* Sb₂Te₃ (space group R3̄m), 2D slab, N = 3 layers: PBEsol+D3(BJ) VBM depth below vacuum 4.5 eV
* Si(001) slab (space group C2/m), 11.1 Å slab, dangling bonds saturated with H: DFT-LDA VBM depth below vacuum 5.0 eV
* KBiS2 (space group R-3m), (11-20) surface, 6.1 Å film: HSE06@PBE VBM depth below vacuum 4.6 eV
* HfZrS₄ (space group C2/m), 2D slab, 1L: rev-vdW-DF2 VBM depth below vacuum 6.5 eV
* Bi₅Sb₃S₆Se₆, 2D slab: HSE06 hybrid DFT (remark: doubtful) VBM depth below vacuum 5.9 eV
* CdI2, sheet: GGA-PBE VBM depth below vacuum 6.4 eV
* PbSi₉(112̄0) slab (space group R3m), 5.9 Å thick film: GGA-PBE VBM depth below vacuum 4.1 eV
* BiSbSTe₂ (space group R3m), 2D slab, N = 2 layers: PBE+D3(BJ) (remark: doubtful) VBM depth below vacuum 5.9 eV
* CaBrCl(110) slab (space group P2/m), 3.5 Å thick film: GGA-PBEsol VBM depth below vacuum 6.4 eV
* NaSrP(101̄0) slab (space group P6̄2m), 6.7 Å thick film: GGA-PBEsol VBM depth below vacuum 2.8 eV
* anti-Ruddlesden-Popper Sr4Sb2O (space group I4/mmm), (100) surface, 4.9 Å film: GGA-PBEsol VBM depth below vacuum 3.1 eV
* Mo2SSe3 (space group Pmn21), sheet, 1 layer: HSEsol (remark: doubtful) VBM depth below vacuum 6.1 eV
* Al₂GeSiO₇(010) slab (space group Cm), 7.8 Å thick film: GGA-PBEsol VBM depth below vacuum 7.4 eV
* LaLuO3 (space group P3m1), (11-20) surface, 3.7 Å film: GGA-PBEsol VBM depth below vacuum 4.5 eV
* baddeleyite-type HfO₂(001) slab, 13.1 Å thick film: r2SCAN+D3(BJ) VBM depth below vacuum 7.4 eV
* CdZnS₂(112̄0) slab (space group P3m1), 3.9 Å thick film: HSE06@PBE VBM depth below vacuum 7.0 eV
* MoSeTe (space group P6₃mc), 2D slab, N = 3 layers: r2SCAN meta-GGA (remark: doubtful) VBM depth below vacuum 3.6 eV
* Hf3SSe5 (space group Cm), sheet, 1 layer: r2SCAN+D3(BJ) VBM depth below vacuum 6.0 eV
* MgBe2As2 (space group P-3m1), (11-20) surface, 11.3 Å film: GGA-PBEsol VBM depth below vacuum 4.6 eV
* MoW2S6 (space group Cm), sheet, 2 layers: SCAN (remark: doubtful) VBM depth below vacuum 5.6 eV
* GeO₂, thin film exposing the (001) face, roughly 9 Å in thickness, outermost O sites occupied by S: optB88-vdW VBM depth below vacuum 7.0 eV
* Ba₂Sn(010) slab (space group Pnma), 5.5 Å thick film: HSE06 hybrid DFT VBM depth below vacuum 2.0 eV
* HfSSe (space group Cm), 2D slab, 1L: GGA-PBEsol VBM depth below vacuum 5.8 eV
* layered hexagonal AlN(0001) slab, 10.5 Å thick film: SCAN VBM depth below vacuum 5.6 eV; vs experiment: AlN (P63mc): ionisation energy = 9.5 eV (air-exposed epitaxial film, unchanged after sputter and anneal, synchrotron ARUPS)